When Ag3 Ni1 O8 Pd3 [C2/m] is calculated with r2SCAN+U, the mean net atomic charge of Ag from Bader analysis is 0.70 e, the mean net atomic charge of Ni from Bader analysis is 1.30 e, the mean net atomic charge of Pd from Bader analysis is 1.35 e and the mean net atomic charge of O from Bader analysis is -0.93 e.

We ran HSE06 on Cl5 Co1 K1 Mg1 [C2/c] and found that its largest magnitude of the magnetisation integrated over one Co-centred atomic sphere is 2.60 Bohr magnetons.

When Cd1 H1 O3 P1 [R-3] is calculated with r²SCAN, the r2SCAN gap without SOC is 4.17 eV.

We ran HSE06 on Ir1 Li8 O6 [R-3] and found that its calculated smallest valence-to-conduction band separation at the same k-point is 1.62 eV.

When Al1 Cu4 Si3 Y2 [P-4m2] is calculated with r²SCAN, the bare plasma frequency ωpl is 4.73 eV, the Fermi velocity vF (rms) is 6.80 ×10⁵ m/s, the ρλ is 15.7 ×10⁻¹⁶ Ω m², the ħω_p,min is 4.26 eV, the maximum Drude plasma frequency is 4.94 eV and the ρ × λ (best axis) is 14.4 ×10⁻¹⁶ Ω m².

We ran r²SCAN on Ac1 O1 P1 Re1 [P4/nmm] and found that its CIE 1976 lightness is 68, its colour parameter a* is -23, its yellowness (b*) is 13 and its CIELAB chroma C* is 27.

We ran r²SCAN on NbRh2 [Pnma] and found that its formation energy is -0.53 eV/atom.

When La8SiP3Cl4 [R-3m] is calculated with r2SCAN+rVV10, the volume per atom is 27.0 Å³ per atom.

We ran r²SCAN on As1 Mn1 Pd2 [Fm-3m] and found that its occupation n_3d per Mn atom is 5.4, its occupied Mn 3d band center relative to the Fermi level is -3.40 eV, its occupation n_4d per Pd atom is 9.3, its occupied Pd 4d band center relative to the Fermi level is -3.28 eV, its occupation n_4s per As atom is 1.7 and its occupied As 4s band center relative to the Fermi level is -11.41 eV.

When Al1 Hf1 Rh1 [Pnma] is calculated with r²SCAN, the average interband contribution to Im(ε) in the 800–2500 nm range is 31.

We ran r²SCAN on Cu2 Ni15 Sr2 [R-3m] and found that its mean net atomic charge of Sr from Bader analysis is 1.31 e, its mean net atomic charge of Ni from Bader analysis is -0.18 e and its mean net atomic charge of Cu from Bader analysis is 0.06 e.

We ran r²SCAN on Ag1 Al2 Mg1 Sc4 [R-3m] and found that its CIE 1976 lightness is 79, its colour parameter a* is -1, its yellowness (b*) is 4 and its CIELAB chroma C* is 4.